Simulation summary

## ordered Si0.5Ge0.5 in C2/m, monoclinic
DFT-r2SCAN results
a-axis lattice constant: 17.09 Å
unit-cell parameter b: 3.925 Å
c: 7.841 Å
angle between the a and c axes of the conventional cell: 103.3 °